Calculated properties

| Crystal | Space group | Case | Functional | Remark | Result |
|---|---|---|---|---|---|
| Ir | Fm-3m, cubic | free-standing 1.16 nm thick (100) film, slab of 6 atomic layers, ordered F adlayer (6.7 atoms/nm²) on the top surface, 300 K, transport along [001] | PBEsol on rescaled r2SCAN geometries | not checked against measurements | ballistic conductance per unit width 18.9 G₀/nm; ballistic conductance per unit cross-sectional area 1.27 ×10¹⁵ S/m²; area-normalized ballistic conductance relative to bulk 0.619; σ/σ_bulk (same constant τ) 0.394; ballistic conductance relative to the clean film along the same crystal direction 0.722 |
| ZrN | Fm-3m | free-standing 0.23 nm thick (100) film, 1 atomic layer, 300 K, current along [011] | PBEsol + non-self-consistent spin-orbit coupling on rescaled r2SCAN geometries | not checked against measurements; a slightly lower magnetic state may exist | ballistic conductance per unit width 4.58 G₀/nm; ballistic conductance per unit cross-sectional area 1.56 ×10¹⁵ S/m²; area-normalized ballistic conductance relative to bulk 1.37; σ/σ_bulk (same constant τ) 0.774 |
| NbAs | I41md | free-standing 0.69 nm thick (100) film, 4 atomic layers, 300 K, current along [001] | RPBE on rescaled r2SCAN geometries | not checked against measurements; a slightly lower magnetic state may exist | ballistic conductance per unit width 2.15 G₀/nm; ballistic conductance per unit cross-sectional area 0.238 ×10¹⁵ S/m²; area-normalized ballistic conductance relative to bulk 10.8; σ/σ_bulk (same constant τ) 7.83 |
| WSi2 | I4/mmm | free-standing 1.78 nm thick (101) film, 18 atomic layers, both faces Si-terminated and cut 0.99 Å above the next W layer, 300 K, current along [010] | PBEsol + non-self-consistent spin-orbit coupling on rescaled r2SCAN geometries | not checked against measurements | ballistic conductance per unit width 8.86 G₀/nm; ballistic conductance per unit cross-sectional area 0.386 ×10¹⁵ S/m²; area-normalized ballistic conductance relative to bulk 2.94; σ/σ_bulk (same constant τ) 1.62 |
| Al₃Sc | Pm-3m, cubic | free-standing 0.61 nm thick (100) film, 3 atomic layers thick, Al-terminated top and bottom, top side covered with 6 ordered H adatoms per nm², current in the [010] direction at 300 K | PBEsol on rescaled r2SCAN geometries | not checked against measurements | ballistic conductance per unit width 5.25 G₀/nm; ballistic conductance per unit cross-sectional area 0.666 ×10¹⁵ S/m²; area-normalized ballistic conductance relative to bulk 1.14; σ/σ_bulk (same constant τ) 0.808; ballistic conductance relative to the clean film along the same crystal direction 0.926 |
| CuAl₂ | I4/mcm, tetragonal | free-standing 1.41 nm thick (110) film, 13 atomic planes, both surfaces truncated at the Al plane 1.35 Å above the next Al plane, current in the [1-1-1] direction at 300 K | r²SCAN | not checked against measurements | ballistic conductance per unit width 14.1 G₀/nm; ballistic conductance per unit cross-sectional area 0.776 ×10¹⁵ S/m²; area-normalized ballistic conductance relative to bulk 0.812; σ/σ_bulk (same constant τ) 0.646 |
| Co | Fm-3m, cubic | free-standing 1 nm thick (111) film, 5-atomic-layer film with current flowing along [10-1] at 300 K | r2SCAN on rescaled PBEsol geometries | not checked against measurements; a lower magnetic state may have been missed | ballistic conductance per unit width 15.4 G₀/nm; ballistic conductance per unit cross-sectional area 1.18 ×10¹⁵ S/m²; area-normalized ballistic conductance relative to bulk 0.905; σ/σ_bulk (same constant τ) 0.872; relative contribution of the majority spin channel to the total ballistic conductance 50 % |
| Au | Fm-3m, cubic | free-standing 0.44 nm thick (110) film, 3-atomic-layer film with current flowing along [1-10] at 300 K | RPBE on rescaled r2SCAN geometries | not checked against measurements | width-normalized ballistic conductance at ΔE_F = -0.2 eV 5.33 G₀/nm; width-normalized ballistic conductance at ΔE_F = -0.1 eV 5.45 G₀/nm; width-normalized ballistic conductance at ΔE_F = +0.1 eV 5.66 G₀/nm; width-normalized ballistic conductance at ΔE_F = +0.2 eV 5.77 G₀/nm |
| W | Im-3m, cubic | free-standing 0.46 nm thick (111) film, 5-atomic-layer film with current flowing along [1-21] at 300 K | PBEsol + non-self-consistent spin-orbit coupling on rescaled r2SCAN geometries | not checked against measurements; very sensitive to the Fermi level | width-normalized ballistic conductance at ΔE_F = -0.2 eV 4.23 G₀/nm; width-normalized ballistic conductance at ΔE_F = -0.1 eV 3.75 G₀/nm; width-normalized ballistic conductance at ΔE_F = +0.1 eV 1.23 G₀/nm; width-normalized ballistic conductance at ΔE_F = +0.2 eV 2.17 G₀/nm |
| NiAl | Pm-3m, cubic | free-standing 0.61 nm thick (110) film, slab of 3 atomic layers, ordered F adlayer (8.6 atoms/nm²) on the top surface, 300 K, transport along [001] | PBEsol on rescaled r2SCAN geometries | not checked against measurements | width-normalized ballistic conductance at ΔE_F = -0.2 eV 6.08 G₀/nm; width-normalized ballistic conductance at ΔE_F = -0.1 eV 5.99 G₀/nm; width-normalized ballistic conductance at ΔE_F = +0.1 eV 7.28 G₀/nm; width-normalized ballistic conductance at ΔE_F = +0.2 eV 6.91 G₀/nm |
| TiSi₂ | Fddd, orthorhombic | free-standing 0.62 nm thick (010) film, a < b < c, 9 atomic layers thick, both surfaces Si-terminated and cut 0.72 Å above the next Ti layer, ordered Cl adlayer of 4.9 atoms/nm² on the top surface, transport along [100] at 300 K | PBEsol on rescaled r2SCAN geometries | not checked against measurements | ballistic conductance per unit width 2.55 G₀/nm; ballistic conductance per unit cross-sectional area 0.322 ×10¹⁵ S/m²; area-normalized ballistic conductance relative to bulk 0.479; σ/σ_bulk (same constant τ) 0.241; ballistic conductance relative to the clean film along the same crystal direction 0.640 |
| Cu | Fm-3m, cubic | free-standing 0.62 nm thick (111) film, slab of 3 atomic layers, ordered O adlayer (9 atoms/nm²) on the top surface, 300 K, transport along [1-21] | RPBE on rescaled r2SCAN geometries | not checked against measurements; functionals differ widely on its moments | ballistic conductance per unit width 6.90 G₀/nm; ballistic conductance per unit cross-sectional area 0.840 ×10¹⁵ S/m²; area-normalized ballistic conductance relative to bulk 0.783; σ/σ_bulk (same constant τ) 0.416; relative contribution of the majority spin channel to the total ballistic conductance 51 %; ballistic conductance relative to the clean film along the same crystal direction 0.751 |
| Ru | P6₃/mmc, hexagonal | free-standing 0.64 nm thick (0001) film, 3-atomic-layer film with current flowing along [1-100] at 300 K | RPBE on rescaled r2SCAN geometries | not checked against measurements | width-normalized ballistic conductance at ΔE_F = -0.2 eV 11.4 G₀/nm; width-normalized ballistic conductance at ΔE_F = -0.1 eV 11.8 G₀/nm; width-normalized ballistic conductance at ΔE_F = +0.1 eV 13.3 G₀/nm; width-normalized ballistic conductance at ΔE_F = +0.2 eV 13.8 G₀/nm |
| MoSi2 | I4/mmm | free-standing 0.68 nm thick (110) film, 3 atomic layers, with 5.6 N atoms/nm² adsorbed in an ordered layer on the top face, 300 K, current along [1-10] | r²SCAN | not checked against measurements | ballistic conductance per unit width 3.34 G₀/nm; ballistic conductance per unit cross-sectional area 0.381 ×10¹⁵ S/m²; area-normalized ballistic conductance relative to bulk 3.39; σ/σ_bulk (same constant τ) 2.32; ballistic conductance relative to the clean film along the same crystal direction 0.584 |
| Rh | Fm-3m, cubic | free-standing 3.08 nm thick (111) film, 14-atomic-layer film with current flowing along [10-1] at 300 K | RPBE on rescaled r2SCAN geometries | not checked against measurements; functionals differ widely on its moments | width-normalized ballistic conductance at ΔE_F = -0.2 eV 75.9 G₀/nm; width-normalized ballistic conductance at ΔE_F = -0.1 eV 73.6 G₀/nm; width-normalized ballistic conductance at ΔE_F = +0.1 eV 72.2 G₀/nm; width-normalized ballistic conductance at ΔE_F = +0.2 eV 72.6 G₀/nm |
| PtSi | Pnma, orthorhombic | free-standing 0.54 nm thick (010) film, 3-atomic-layer film with current flowing along [100] at 300 K | r²SCAN | not checked against measurements | ballistic conductance per unit width 3.70 G₀/nm; ballistic conductance per unit cross-sectional area 0.528 ×10¹⁵ S/m²; area-normalized ballistic conductance relative to bulk 1.16; σ/σ_bulk (same constant τ) 0.765 |
| RhAl | Pm-3m | free-standing 1.05 nm thick (110) film, 5 atomic layers, 300 K, current along [001] | RPBE on rescaled r2SCAN geometries | not checked against measurements | ballistic conductance per unit width 9.01 G₀/nm; ballistic conductance per unit cross-sectional area 0.654 ×10¹⁵ S/m²; area-normalized ballistic conductance relative to bulk 1.37; σ/σ_bulk (same constant τ) 1.18 |
| Mo | Im-3m, cubic | free-standing 0.63 nm thick (100) film, slab of 4 atomic layers, ordered H adlayer (10.1 atoms/nm²) on the top surface, 300 K, transport along [011] | PBEsol on rescaled r2SCAN geometries | not checked against measurements | ballistic conductance per unit width 8.48 G₀/nm; ballistic conductance per unit cross-sectional area 1.05 ×10¹⁵ S/m²; area-normalized ballistic conductance relative to bulk 0.851; σ/σ_bulk (same constant τ) 0.434 |
| Ni2Si | Pnma | free-standing 0.35 nm thick (001) film, 6 atomic layers, both faces Ni-terminated and cut 0.64 Å above the next Si layer, 300 K, current along [010] | PBEsol on rescaled r2SCAN geometries | not checked against measurements | ballistic conductance per unit width 5.56 G₀/nm; ballistic conductance per unit cross-sectional area 1.23 ×10¹⁵ S/m²; area-normalized ballistic conductance relative to bulk 1.86; σ/σ_bulk (same constant τ) 2.38 |
| NiSi₂ | Fm-3m, cubic | free-standing 0.62 nm thick (111) film, atomic layers: 6, termination: Si on Ni (both surfaces), as-cut outer layer spacing: 0.78 Å, adsorbate: N (ordered, top surface), coverage: 8 atoms/nm², temperature: 300 K, current direction: [10-1] | r²SCAN | not checked against measurements; the adsorbed layer is unstable against desorbing as molecules | ballistic conductance per unit width 3.39 G₀/nm; ballistic conductance per unit cross-sectional area 0.422 ×10¹⁵ S/m²; area-normalized ballistic conductance relative to bulk 0.766; σ/σ_bulk (same constant τ) 0.481 |
| TiN | Fm-3m, cubic | free-standing 1.2 nm thick (110) film, 8-atomic-layer film with current flowing along [001] at 300 K | RPBE on rescaled r2SCAN geometries | not checked against measurements | ballistic conductance per unit width 15.4 G₀/nm; ballistic conductance per unit cross-sectional area 0.985 ×10¹⁵ S/m²; area-normalized ballistic conductance relative to bulk 0.896; σ/σ_bulk (same constant τ) 0.660 |
| RuAl | Pm-3m, cubic | free-standing 0.84 nm thick (110) film, 4-atomic-layer film with current flowing along [1-10] at 300 K | PBEsol on rescaled r2SCAN geometries | not checked against measurements; functionals differ widely on its moments | ballistic conductance per unit width 9.08 G₀/nm; ballistic conductance per unit cross-sectional area 0.836 ×10¹⁵ S/m²; area-normalized ballistic conductance relative to bulk 0.610; σ/σ_bulk (same constant τ) 0.489 |
| CoSi₂ | Fm-3m, cubic | free-standing 1.12 nm thick (111) film, 11 atomic planes, both surfaces truncated at the Si plane 1.53 Å above the next Si plane, current in the [1-21] direction at 300 K | RPBE on rescaled r2SCAN geometries | not checked against measurements | width-normalized ballistic conductance at ΔE_F = -0.2 eV 11.4 G₀/nm; width-normalized ballistic conductance at ΔE_F = -0.1 eV 10.3 G₀/nm; width-normalized ballistic conductance at ΔE_F = +0.1 eV 10.2 G₀/nm; width-normalized ballistic conductance at ΔE_F = +0.2 eV 9.97 G₀/nm |
| WC | P-6m2, hexagonal | free-standing 0.99 nm thick (0001) film, 7 atomic layers, W-terminated on both sides, T = 300 K, transport along [11-20] | RPBE on rescaled r2SCAN geometries | not checked against measurements | width-normalized ballistic conductance at ΔE_F = -0.2 eV 6.92 G₀/nm; width-normalized ballistic conductance at ΔE_F = -0.1 eV 6.72 G₀/nm; width-normalized ballistic conductance at ΔE_F = +0.1 eV 5.69 G₀/nm; width-normalized ballistic conductance at ΔE_F = +0.2 eV 5.00 G₀/nm |
| Nb | Im-3m, cubic | free-standing 0.5 nm thick (100) film, 3-atomic-layer film with current flowing along [001] at 300 K | r²SCAN | not checked against measurements | width-normalized ballistic conductance at ΔE_F = -0.2 eV 8.48 G₀/nm; width-normalized ballistic conductance at ΔE_F = -0.1 eV 8.11 G₀/nm; width-normalized ballistic conductance at ΔE_F = +0.1 eV 5.53 G₀/nm; width-normalized ballistic conductance at ΔE_F = +0.2 eV 4.06 G₀/nm |
| CoAl | Pm-3m, cubic | free-standing 3.02 nm thick (111) film, 37 atomic layers, Al-terminated on both sides, T = 300 K, transport along [1-21] | RPBE on rescaled PBEsol geometries | not checked against measurements | width-normalized ballistic conductance at ΔE_F = -0.2 eV 15.7 G₀/nm; width-normalized ballistic conductance at ΔE_F = -0.1 eV 16.0 G₀/nm; width-normalized ballistic conductance at ΔE_F = +0.1 eV 16.2 G₀/nm; width-normalized ballistic conductance at ΔE_F = +0.2 eV 19.9 G₀/nm |
| NiSi | Pnma, orthorhombic | free-standing 1.17 nm thick (010) film, slab of 7 atomic layers, ordered O adlayer (3.5 atoms/nm²) on the top surface, 300 K, transport along [001] | RPBE on rescaled r2SCAN geometries | not checked against measurements | ballistic conductance per unit width 5.05 G₀/nm; ballistic conductance per unit cross-sectional area 0.330 ×10¹⁵ S/m²; area-normalized ballistic conductance relative to bulk 0.674; σ/σ_bulk (same constant τ) 0.341; ballistic conductance relative to the clean film along the same crystal direction 0.743 |
| IrAl | Pm-3m, cubic | free-standing 0.78 nm thick (111) film, 9 atomic layers, Al-terminated on both sides, T = 300 K, transport along [1-21] | r²SCAN | not checked against measurements | ballistic conductance per unit width 6.22 G₀/nm; ballistic conductance per unit cross-sectional area 0.619 ×10¹⁵ S/m²; area-normalized ballistic conductance relative to bulk 2.01; σ/σ_bulk (same constant τ) 1.75 |
| Os | P6₃/mmc, hexagonal | free-standing 1.73 nm thick (0001) film, 8-atomic-layer film with current flowing along [1-100] at 300 K | r²SCAN | not checked against measurements | width-normalized ballistic conductance at ΔE_F = -0.2 eV 28.0 G₀/nm; width-normalized ballistic conductance at ΔE_F = -0.1 eV 28.8 G₀/nm; width-normalized ballistic conductance at ΔE_F = +0.1 eV 29.6 G₀/nm; width-normalized ballistic conductance at ΔE_F = +0.2 eV 29.8 G₀/nm |
| Ta | Im-3m, cubic | free-standing 0.23 nm thick (110) film, 1-atomic-layer slab, [001] transport direction, 300 K | r²SCAN | not checked against measurements | ballistic conductance per unit width 8.01 G₀/nm; ballistic conductance per unit cross-sectional area 2.65 ×10¹⁵ S/m²; area-normalized ballistic conductance relative to bulk 1.51; σ/σ_bulk (same constant τ) 1.65 |
| Ag | Fm-3m, cubic | free-standing 0.62 nm thick (100) film, 3-atomic-layer film with current flowing along [001] at 300 K | PBEsol + non-self-consistent spin-orbit coupling on rescaled r2SCAN geometries | not checked against measurements | ballistic conductance per unit width 7.31 G₀/nm; ballistic conductance per unit cross-sectional area 0.932 ×10¹⁵ S/m²; area-normalized ballistic conductance relative to bulk 1.07; σ/σ_bulk (same constant τ) 0.950 |
| TaN | P-6m2 | free-standing 0.51 nm thick (10-10) film, 4 atomic layers, unlike faces with the top one Ta-terminated, 300 K, current along [1-210] | PBEsol on rescaled r2SCAN geometries | not checked against measurements; a lower magnetic state may have been missed | width-normalized ballistic conductance at ΔE_F = -0.2 eV 6.61 G₀/nm; width-normalized ballistic conductance at ΔE_F = -0.1 eV 6.23 G₀/nm; width-normalized ballistic conductance at ΔE_F = +0.1 eV 5.28 G₀/nm; width-normalized ballistic conductance at ΔE_F = +0.2 eV 5.60 G₀/nm |